Computed values

crystal  system  method  Sn–O coordination distance for the bound carboxyl group [Å]  Sn–OOH distance [Å]  r_min(Sn–O_water) [Å]  maximum Sn–O distance to coordinated water [Å]
[Sn(C2H4O2)(OH)(H2O)2]⁺(aq)  distorted seesaw, singlet, ligand bound by 1 carboxyl O, protonated at carboxyl O; ligand, in any protonation state: acetate  B3LYP-D4/C-PCM with no outer waters  2.457  2.110  2.371  2.494